Calculated properties

| formula | case | functional | remark | result |
|---|---|---|---|---|
| reaction Mo((CH3)3CN)2(N(CH3)2)2* + O* → Mo(CH3C(CH2)(CH3)N)((CH3)3CN)(N(CH3)2)2* + OH* on Mo(110) precovered with 9.1 O per nm² | 1.75 nm² surface supercell | harmonic transition-state theory on r2SCAN+rVV10//rev-vdW-DF2 | the same calculation in rev-vdW-DF2 missed its lab check on clean surfaces' barriers; the layer rearranges into a higher form than its reference, and a lower one may exist; may be too fast, as any rise to the separated fragments isn't counted | base-10 logarithm of the per-site forward rate constant in s⁻¹ at 200 °C and unit coverages -5.5; base-10 logarithm of the per-site forward rate constant in s⁻¹ at 300 °C and unit coverages -2.2; base-10 logarithm of the per-site forward rate constant in s⁻¹ at 400 °C and unit coverages 0.1 |
| reaction Ru(Me-amd)(CO)* → Ru(Me-amd)* + CO* on Ru(10-15) | Me-amd: N,N'-dimethylacetamidinate | harmonic transition-state theory on RPBE//rev-vdW-DF2 | - | log₁₀ of the forward rate constant kf (s⁻¹) at 200 °C 11.6; log₁₀ of the forward rate constant kf (s⁻¹) at 300 °C 11.8; log₁₀ of the forward rate constant kf (s⁻¹) at 400 °C 12.0; base-10 logarithm of the per-site reverse rate constant in s⁻¹ at 300 °C and unit coverages 13.1 |